Simulation summary

Within PBEsol, B3N2P (I-4m2) (remark: without LO-TO splitting) is found to have a highest phonon wavenumber at q = 0 (without LO–TO splitting) of 1035 1/cm.

Within BEEF-vdW, orthorhombic AuIn4Sb5 (Imm2, No. 44) is found to have an atomic volume of 36.2 Å³ per atom.

Within HISS, RbKTl2Ag4Te4 (C2/m) is found to have a calculated lowest direct bandgap of 1.464 eV and a reciprocal of the direction-averaged inverse hole effective mass of 0.501 mₑ.

tetragonal AlBaSr2 (P4mm, No. 99) was studied in SevenNet-0 (machine-learned potential), where its modulus of rigidity (Hill average) equals 7.40 GPa, its aggregate Young's modulus Y (VRH) equals 19.37 GPa, its elastic modulus C11 equals 25.41 GPa, its elastic modulus C12 equals 11.17 GPa, its elastic modulus C13 equals 13.33 GPa and its elastic modulus C33 equals 24.66 GPa.

Sn2O3 (R-3) was studied in LDA (remark: doubtful: it relaxed to a cell whose proportions differ from the given one's by over 8%), where its calculated energy gap equals 2.23 eV.

tetragonal HgMgP4PbSn (I-4, No. 82) was studied in r2SCAN, where its ΔEf equals -0.12 eV atom⁻¹.

Within PBEsol, tetragonal AlCuHg2S4 (I-4, No. 82) is found to have an elastic modulus C33 of 88.75 GPa, an elastic modulus C44 of 33.46 GPa, a VRH Poisson's ratio of 0.353, a longitudinal sound velocity vl (polycrystalline) of 4.176 km s⁻¹, a polycrystalline shear wave velocity of 1.991 km s⁻¹ and a Debye temperature derived from elastic moduli of 240.4 K.

orthorhombic K2PdS2 (Cmc21, No. 36) was studied in r2SCAN-L, where its ΔEf equals -1.03 eV atom⁻¹.

Within SevenNet-0 (machine-learned potential), monoclinic SSe2TeZn4 (Cm, No. 8) is found to have a ΔEf of -0.66 eV atom⁻¹.

Within HSE06, BaCoPtP2 (I-4m2) is found to have a polycrystalline shear wave velocity of 2.415 km s⁻¹ and a Debye temperature derived from elastic moduli of 293.7 K.

Within r2SCAN, Sr2Y (R-3m) is found to have an electronic density of states near the Fermi level (within about 0.2 eV) of 2.069 states/eV per atom, an average Fermi velocity of 1.798 10⁵ m/s, an orientationally averaged unscreened plasma frequency of 2.488 eV, a Drude plasma energy ħω_p along the c axis of 2.949 eV, a ρ0λ averaged over transport directions of 18.00 10⁻¹⁶ Ω m² and a ρλ figure of merit for basal-plane transport of 20.53 10⁻¹⁶ Ω m².

trigonal C3TiVW (P3m1, No. 156) (+1% equibiaxial strain in (10-10)) was studied in r2SCAN, where its cell parameter along the c axis equals 7.501 Å, its mass density equals 8.880 g/cc, its average nearest-neighbor distance equals 2.131 Å, its smallest first-neighbour distance of tungsten equals 2.162 Å, its largest W–ligand distance in the first coordination shell equals 2.175 Å and its out-of-plane strain normal to (10-10) equals -0.569 %.

trigonal AsIn4N2P (P3m1, No. 156) was studied in PBEsol (remark: without LO-TO splitting), where its highest phonon wavenumber at q = 0 (without LO–TO splitting) equals 508 1/cm.

Within r2SCAN, triclinic AgGeInS3Te (P1, No. 1) is found to have an electron band mass of 0.23 mₑ.

Within HSE06, orthorhombic Al2AsIn2PSb2 (Fmm2, No. 42) (+2% [100] uniaxial strain, lateral dimensions fixed) is found to have a calculated lowest direct bandgap of 0.911 eV, an E_strain of 3.684 meV per atom and a uniaxial tensile stress (negative in compression) of 2.081 GPa.

Within PBEsol, tetragonal CdCoOS (P4/nmm, No. 129) (remark: without LO-TO splitting) is found to have a highest phonon wavenumber at q = 0 (without LO–TO splitting) of 539 1/cm.